Computed values

Within PET-MAD-S 1.6 (machine-learned potential), ScHf2N (Cmmm) is found to have a modulus of rigidity (Hill average) of 43.27 GPa, a VRH Young's modulus of 115.2 GPa, a Voigt-Reuss-Hill Poisson ratio ν_VRH of 0.331, a longitudinal wave speed cL in a polycrystal of 4.198 km s⁻¹, a shear sound speed (polycrystalline) of 2.108 km s⁻¹ and a Debye temperature (elastic) of 269.9 K.
Within HSE06, CaRh2O6 (P-31m) (remark: doubtful) is found to have a formation energy from the elements of -1.09 eV per atom.
orthorhombic Ag2BrCl (Cmmm, #65) was studied in LDA (VWN), where its theoretical VBM–CBM gap equals 0.83 eV.
Within r2SCAN, rhombohedral MnO3Si (R-3, #148) (+1.6% biaxial strain parallel to (0001), zero out-of-plane strain) is found to have a maximum site-projected spin moment of 4.290 μ_B, a strain energy Es of 8.170 meV atom⁻¹ and a half-trace of the in-plane stress tensor (compression negative) of 8.391 GPa.
orthorhombic AgV5 (Cmmm, #65) was studied in PBEsol (remark: without LO-TO splitting), where its highest phonon wavenumber at q = 0 (without LO–TO splitting) equals 297 cm-1.
Within r2SCAN, trigonal O6SeSnSr (P312, #149) (lattice parameters set to SrSnTeO6 values) is found to have a ⟨dNN⟩ of 1.953 Å and a mean distance between the selenium site and the 6 closest atoms of 1.838 Å.
Within PET-MAD-S 1.6 (machine-learned potential), tetragonal MoNb2W3 (P4/mmm, #123) is found to have a cell volume per atom of 16.6 Å³/atom.
Within r2SCAN, delafossite CuLaO2 (R-3m, #166) (+2.4% biaxial strain parallel to (0001), zero out-of-plane strain) is found to have a strain energy Es of 14.31 meV atom⁻¹ and a half-trace of the in-plane stress tensor (compression negative) of 5.007 GPa.
Within HSE12s, orthorhombic Au2BaInZn (F222, #22) is found to have a cell volume per atom of 25.2 Å³/atom.
Within PET-OMat-S (machine-learned potential), tetragonal CN2Zn (I-4m2, #119) is found to have a formation energy from the elements of -0.15 eV per atom.
Ti2MoAl (Fm-3m) was studied in LAK, where its near-Fermi-level density of states (DOS, window half-width ≈ 0.2 eV) equals 0.642 states/eV per atom and its ⟨vF⟩ equals 3.323 10⁵ m/s.
Within LDA, orthorhombic Ir2Mn (Cmmm, #65) (+3.6% uniaxial strain parallel to [010]) (remark: doubtful) is found to have a cell volume per atom of 13.1 Å³/atom.
trigonal CHfMoN (P31m, #157) was studied in r2SCAN, where its near-Fermi-level density of states (DOS, window half-width ≈ 0.4 eV) equals 0.413 states/eV per atom.
Experiment gives unstrained CaO3Si (pseudowollastonite, C2/c) a refractive index of 1.611 (at 589 nm). two-layer pseudowollastonite (CaO3Si) (C2/c, #15) (+2% biaxial strain parallel to (001), zero out-of-plane strain) was studied in G0W0+BSE, where its index of refraction n at a wavelength of 589 nm accounting for electron-hole attraction equals 1.678.
Within PBEsol, SnGePb (P3m1) (remark: without LO-TO splitting) is found to have a highest phonon wavenumber at q = 0 (without LO–TO splitting) of 208 cm-1.
Within PBEsol, trigonal As2C2Ti3V (P3m1, #156) is found to have a bulk modulus of 190 GPa.
Within r2SCAN, cubic RhSbSe (P213, #198) (under 10 GPa pressure) is found to have a theoretical Eg^dir of 1.278 eV.
orthorhombic C2CaRu2 (Fddd, #70) was studied in OFR2, where its theoretical VBM–CBM gap equals 0.00 eV.
Within r2SCAN, monoclinic CoNi7Ti4 (P2/m, #10) is found to have a mass per unit volume of 7.514 g/cm^3, a ⟨dNN⟩ of 2.471 Å, a unit-cell edge length a of 4.703 Å, a cell length b of 4.682 Å, a lattice parameter c of 6.637 Å and a cell angle beta (conventional cell) of 90.41 degrees.
η-AuSn4 (Ccce, #68) (+0.8% (010) biaxial strain) was studied in r2SCAN, where its distance from Sn to its farthest first-shell neighbor equals 3.072 Å and its perpendicular strain ε⊥ along the (010) normal equals -0.962 %.
Within r2SCAN, SrMg2Pb2 (I4/mmm) is found to have a theoretical VBM–CBM gap of 0.00 eV.
Within PET-MAD-S 1.6 (machine-learned potential), Nb2HfC3 (Immm) is found to have a formation energy from the elements of -0.85 eV per atom.
Within MACE-MPA-0 (machine-learned potential), CaLa2YRu (P4/mmm) (remark: without LO-TO splitting) is found to have a highest phonon wavenumber at q = 0 (without LO–TO splitting) of 143 cm-1.
tetragonal GeO4Sr2 (I4/mmm, #139) (+1% (001) biaxial strain) was studied in HSE06, where its theoretical Eg^dir equals 4.924 eV.
Within vdW-DF-cx, tetragonal Al3Au4 (I4/mmm, #139) (+3.6% shear deformation between [110] and [001]) is found to have a theoretical VBM–CBM gap of 0.00 eV.
trigonal B2InP2Sb (P3m1, #156) was studied in PBEsol (remark: without LO-TO splitting), where its highest phonon wavenumber at q = 0 (without LO–TO splitting) equals 699 cm-1.
Within CHGNet 0.3.0+D3(BJ) (machine-learned potential), trigonal CdMgS2 (P3m1, #156) is found to have a cell volume per atom of 23.6 Å³/atom.
Within MACE-MPA-0 (machine-learned potential), tetragonal IrPt10Rh (I4/mmm, #139) is found to have a formation energy from the elements of 0.01 eV per atom.
rhombohedral CF2Sc2 (R-3m, #166) (+1.5% (0001) biaxial strain) was studied in rVV10, where its strain energy Es equals 5.302 meV atom⁻¹ and its half-trace of the in-plane stress tensor (compression negative) equals 4.184 GPa.
rhombohedral GeNi3Zn3 (R-3m, #166) was studied in HISS, where its cell volume per atom equals 13.0 Å³/atom.
Within rev-vdW-DF2, hexagonal C2GeSi (P-6m2, #187) (+1.5% uniaxial strain parallel to [1-100]) is found to have a lowest zone-center optical phonon frequency (negative if imaginary) of 40.26 cm-1, a directionally averaged lattice thermal conductivity κL at 300 K of 58.28 W/(m·K), a lattice thermal conductivity κ⊥ (normal to c) at 300 K of 86.56 W/(m·K) and a κl,avg (300 K, no isotope scattering) of 61.88 W/(m·K).
Within HSE06, rhombohedral AgCaZn2 (R3m, #160) is found to have a near-Fermi-level density of states (DOS, window half-width ≈ 0.2 eV) of 0.410 states/eV per atom and a ⟨vF⟩ of 8.621 10⁵ m/s.